{"formula": "m-zirconia", "case": "C-for-O substitution next to a Mg-for-Zr substitution, charge -1, spin 1/2, on the O site with 3 Zr at a mean 2.09 Å, about C1 symmetry, nucleus: Zr with 6 O at 2.10 to 2.29 Å and 1 C at 2.38 Å, 2.38 Å from the atom with the most spin", "xc": "hybrid DFT (HSE06)", "remark": "this charge is never the stable one; the isotropic part is numerically unsure by about 3 MHz; the isotropic part lacks core polarization", "⁹¹Zr isotropic hyperfine coupling constant [MHz]": -47.8}
{"formula": "alpha-quartz silica", "case": "Zr-for-Si substitution next to a Zr-for-Si substitution, charge -1, spin 1/2, about C1 symmetry, nucleus: Zr with 4 O at 1.93 to 1.97 Å, part of the defect, 3.06 Å from the atom with the most spin", "xc": "PBEsol on HSE06 geometries", "remark": "hardly checked against measurements for such a metal; a lower, rearranged state exists; much of the isotropic part may be the PAW potential's error; the isotropic part is numerically unsure by about 3 MHz; the orbital term is left out, and may be large; the isotropic part lacks core polarization", "⁹¹Zr isotropic hyperfine coupling constant [MHz]": -98.6}
{"formula": "HfZrO4", "sg": "Pc", "case": "W on Hf's site next to interstitial O, polar orthorhombic phase, Hf and Zr in alternate (001) planes, charge -1, spin 1/2, about C1 symmetry, nucleus: Zr with 7 O at 2.05 to 2.28 Å, 3.48 Å from the atom with the most spin", "xc": "hybrid DFT (HSE06)", "remark": "hardly checked against measurements for such a metal; the isotropic part is numerically unsure by about 3 MHz; the isotropic part lacks core polarization", "⁹¹Zr isotropic hyperfine coupling constant [MHz]": -12.7}
{"formula": "aluminum nitride (AlN)", "case": "Ga-for-Al substitution next to a Zr-for-Al substitution, charge 0, spin 1/2, about Cs symmetry, nucleus: Zr with 5 N at 2.06 to 2.72 Å, part of the defect and with the most spin", "xc": "DD-PBE0 on HSE06 geometries", "remark": "hardly checked against measurements for such a metal; much of the isotropic part may be the PAW potential's error; the isotropic part is numerically unsure by about 3 MHz; the orbital term is left out, and may be large; the isotropic part lacks core polarization", "⁹¹Zr isotropic hyperfine coupling constant [MHz]": 101}